Computed values

an O vacancy near the interface of amorphous SiO2 on amorphous InGaZnO4, 0.7 Å into the amorphous InGaZnO4 from interface 2 by r2SCAN (remark: one site in one model; shallow levels aren't counted; a lower structure may be missing) => stable defect charge from VBM to CBM of amorphous InGaZnO4 2 e